crystal; system; method; remark; transition-state energy referenced to the reactants at infinite separation [eV]; ΔE‡ (from the adsorbed state) [eV]; shift of the transition-state energy by the inhibitor, inhibited less uninhibited surface, each at its best site [eV]; ΔE, separated reactants → adsorbed products [eV]
surface-hydroxylated (-111)-oriented monoclinic HfO2 carrying 2.3 terminally bound and 2.3 bridged OH per nm²; "reaction Ru(tmm)(CO)3 → RuC7H6O3* (in which the surface's O-H bond parts; Ru(tmm)(CO)3 = tricarbonyl(trimethylenemethane)ruthenium) at a full inhibitor layer of (dimethylamino)trimethylsilane (bound by SiMe3(NMe2) + H* → SiC3H9* + C2H7N; 3.1 per nm²), less one molecule per cell,, slab cell with a surface area of 1.31 nm²"; optB88-vdW//r²SCAN+rVV10; "not checked against measurements; the reference layer relaxed to a lower form"; 0.27; 0.95; 0.49; -0.39